Simulation summary

PBEsol gives tetragonal Mg$_{6}$O$_{7}$Zn in I4/mmm (+1.6% biaxial strain in the (110) plane) a volume of 9.6 Å³/atom.
PBEsol gives SrZrO3 in Pnma (+1% biaxial strain in the (001) plane) (remark: without LO-TO splitting) a highest zone-center phonon frequency of 764 cm-1.
r2SCAN gives orthorhombic P$_{2}$W a longest distance from P to its first shell of neighbours of 2.158 Å.
r2SCAN predicts that orthorhombic ordered Ga$_{0.75}$Al$_{0.25}$As$_{0.25}$Sb$_{0.75}$ in Pmm2 (+2.4% biaxial strain in the (100) plane, other dimensions held) has a mean distance to the nearest neighbour of 2.604 Å, a shortest distance from Ga to its first shell of neighbours of 2.539 Å and a longest distance from Ga to its first shell of neighbours of 2.730 Å.
LDA gives tetragonal AgMg$_{4}$Pd in P4/mmm a volume of 17.7 Å³/atom.
r2SCAN+D3(BJ)+SOC gives orthorhombic CdNZr$_{2}$ in Cmcm a volume of 16.7 Å³/atom.
HSE06 predicts that tetragonal O$_{3}$PbTi (-1.2% uniaxial strain along [100]) has a computed smallest direct gap of 3.914 eV.
MACE-MPA-0 (machine-learned potential) gives MgBeZnSe3 in P3m1 an elastic constant C44 of 19.64 GPa, a Poisson's ratio (Hill average) of 0.312, a longitudinal speed of sound in a polycrystal of 4.766 km/s, a transverse speed of sound in a polycrystal of 2.493 km/s and an elastic Debye temperature of 293.2 K.
r2SCAN+D3(BJ) predicts that rhombohedral CoO$_{8}$Rh$_{3}$ in R$\bar{3}$m has a formation energy of -0.78 eV/atom.
SCAN predicts that cubic Fe$_{2}$PbTi in Fm$\bar{3}$m has a formation energy of 0.17 eV/atom.
LDA gives trigonal ordered Sn$_{0.75}$Ge$_{0.25}$S$_{0.5}$Se$_{1.5}$ in P3m1 (+1.6% biaxial strain in the (0001) plane) an energy relative to the unstrained cell of 4.018 meV/atom and a mean in-plane stress, positive in tension of 1.450 GPa.
PET-MAD-S 1.6 (machine-learned potential) gives trigonal LiSe$_{2}$Y in P3m1 (remark: without LO-TO splitting) a highest zone-center phonon frequency of 353 cm-1.